At the r2SCAN with spin–orbit coupling level, TaSr₂O₃N in Cmcm, orthorhombic shows a thermoelectric power of the undoped crystal at 900 K of -240 uV/K.

At the r2SCAN+U level, NiLiRb₅Si₂O₈ in C2/c, monoclinic shows an rms displacement u_rms of Rb along [100] at T = 298 K of 0.170 Å, a square root of the b-axis mean-square displacement of Rb at 298 K of 0.136 Å, an rms displacement of Rb along c at 298 K of 0.138 Å, an rms displacement u_rms of Li along [100] at T = 298 K of 0.113 Å, a square root of the b-axis mean-square displacement of Li at 298 K of 0.139 Å and an rms displacement of Li along c at 298 K of 0.122 Å.

At the r2SCAN+U level, huntite-type ErFe₃B₄O₁₂ in R32, rhombohedral (remark: has imaginary modes) shows a lowest phonon frequency ω_min (imaginary shown as negative) of -30 1/cm, an upper limit of the phonon spectrum of 1415 1/cm and a frequency of the highest longitudinal optical (LO) mode at the Γ point of 1401 1/cm.

At the r2SCAN meta-GGA level, AgGaS₂O₈ in C2/m, monoclinic shows a total (electronic + ionic) dielectric constant of 8.0.

According to r2SCAN meta-GGA, Cu₂Sr₂TeO₆Br₂ in P2₁/c, monoclinic has an rms displacement u_rms of Sr along [100] at T = 298 K of 0.108 Å, a square root of the b-axis mean-square displacement of Sr at 298 K of 0.099 Å, an rms displacement of Sr along c at 298 K of 0.139 Å, an rms displacement u_rms of Cu along [100] at T = 298 K of 0.107 Å, a square root of the b-axis mean-square displacement of Cu at 298 K of 0.070 Å and an rms displacement of Cu along c at 298 K of 0.074 Å.

At the r2SCAN meta-GGA level, Sn2OF5 in C2/m (at 300 K) shows a phonon thermal conductivity along the a axis of 1.4 W/(m·K), a lattice thermal conductivity along [010] of 1.5 W/(m·K) and a phonon thermal conductivity parallel to c of 1.1 W/(m·K).

According to r2SCAN+rVV10 and r2SCAN, LaSrPS in R3m, rhombohedral (remark: signs depend on the cell's orientation) has a piezoelectric modulus e15 of -0.22 C/m2, a piezoelectric modulus e22 of 0.16 C/m2, a piezoelectric modulus e31 of -0.01 C/m2 and a piezoelectric modulus e33 of 0.00 C/m2.

According to r2SCAN+U and HSE06, VMnLa₂O₆ in P2₁/c, monoclinic has an ε_inf of 5.38, an ionic dielectric constant ε_ion of 27.6, an optical refractive index of 2.32, an optical anisotropy Δn of 0.074, a sub-bandgap reflectance of 0.158 and an electronic polarizability volume of 17.7 Å³ per formula unit.

At the r2SCAN meta-GGA level, LiYF4 in I41/a (at 600 K) shows a cubic anharmonic force as a percentage of the harmonic force at classical thermal displacements of 26, a four-phonon scattering as a percentage of all scattering of heat-carrying phonons of 14 and a percentage of lattice thermal conductivity from wave-like tunnelling of 23.

According to r2SCAN meta-GGA, In(NO3)3 in Cc has an upper limit of the phonon spectrum of 1551 1/cm, a frequency of the highest longitudinal optical (LO) mode at the Γ point of 1551 1/cm, a DOS-weighted average phonon frequency ωav of 565 1/cm, a Debye temperature from the mean phonon frequency of 1083 K, a largest frequency gap in the phonon band structure of 347 1/cm and a vibrational zero-point energy of 105.0 meV atom⁻¹.

At the r2SCAN meta-GGA level, Ruddlesden-Popper Sr2ZrO4 in I4/mmm (remark: has imaginary modes) shows a lowest phonon frequency ω_min (imaginary shown as negative) of -126 1/cm, an upper limit of the phonon spectrum of 848 1/cm and a frequency of the highest longitudinal optical (LO) mode at the Γ point of 738 1/cm.

According to r2SCAN meta-GGA, AuY₃O₆ in P1̄, triclinic (at 600 K) has a median mean free path of heat carriers of 37 nm, a median vg (heat carriers) of 3.1 km/s and a thermal-conductivity-weighted median phonon lifetime of 10 ps.

According to r2SCAN meta-GGA, Ir₃Si₄ in Pnma, orthorhombic (at 300 K) has a median mean free path of heat carriers of 46 nm, a median vg (heat carriers) of 2.4 km/s and a thermal-conductivity-weighted median phonon lifetime of 18 ps.

According to r2SCAN meta-GGA, TbSF in P4/nmm, tetragonal has a Tb phonon band center of 122 1/cm, a S phonon band center of 260 1/cm and a F phonon band center of 278 1/cm.

At the r2SCAN with spin–orbit coupling level, hole carriers in Ga₂BiOF₇ in Imm2, orthorhombic shows a 300 K Seebeck coefficient when doped to 1e+18 carriers per cubic centimeter of 753 uV/K, a 300 K Seebeck coefficient when doped to 1e+19 carriers per cubic centimeter of 555 uV/K, a 300 K Seebeck coefficient when doped to 1e+20 carriers per cubic centimeter of 357 uV/K and a 300 K Seebeck coefficient when doped to 1e+21 carriers per cubic centimeter of 158 uV/K.

At the r2SCAN with spin–orbit coupling level, electrons in the conduction band of cubic antiperovskite Ca₃GeO in Pm3̄m, cubic (remark: The undoped crystal's own electrons and holes change the coefficient by 10 μV/K or more up to 10¹⁹ per cm³ at 600 K and up to 10¹⁹ at 900 K, and the second set's often at heavier doping and lower temperature too. Those values, of which some even have their sign reversed, hang on the gap, and on giving electrons and holes the same relaxation time. r2SCAN usually makes a gap too narrow. HSE06 gives these bands a gap of 0.44 eV) shows a 600 K Seebeck coefficient when doped to 1e+18 carriers per cubic centimeter of -68 uV/K, a 600 K Seebeck coefficient when doped to 1e+19 carriers per cubic centimeter of -223 uV/K and a 600 K Seebeck coefficient when doped to 1e+20 carriers per cubic centimeter of -106 uV/K.